DFT results

Formula, Space group, Theory, Result
ZrNi9Sb2, P4/mmm, DFT-r2SCAN, mean Bader atomic volume of zirconium 12.0 Å^3; mean Bader atomic volume of nickel 11.9 Å^3; mean Bader atomic volume of antimony 16.4 Å^3
TaW5, C2/m, DFT-r2SCAN, mean Bader atomic volume of tantalum 14.1 Å^3; mean Bader atomic volume of tungsten 16.6 Å^3